intermetallic ScPtAl2 (space group Cmcm, orthorhombic), neutral Al vacancy (V_Al); r2SCAN; total magnetic moment difference (cell with one vacancy minus perfect cell) 0.00 μ_B
calcium mercury cobalt oxide (Ca3HgCo16O32) (space group P1, triclinic); r2SCAN+U; bulk modulus B 104 GPa
ZrTiC (space group Imma); r2SCAN; ΔEf -0.7 eV atom⁻¹
niobium cobalt silicide (Nb4CoSi) (space group P4/mcc, tetragonal), (201) slab, non-spin-polarized; r2SCAN; specific surface energy 2.7 J m⁻²
yttrium scandium nitride (YSc2N3) (space group P-3m1, trigonal), neutral N vacancy (V_N), N-rich; r2SCAN; energy of formation 2.9 eV
silver gallium tin selenide (AgGaSnSe4) (space group I-4, tetragonal); r2SCAN+rVV10; magnetic moment 0.0 Bohr magnetons per atom
nickel silicide (Ni5Si2) (space group Cccm, orthorhombic), (011) slab, non-spin-polarized; r2SCAN; specific surface energy 2.1 J m⁻²
zinc-blende BeTe; HSE06; computed Eg^dir 4.49 eV; vs experiment: smallest direct gap = 4.1 eV (298 K)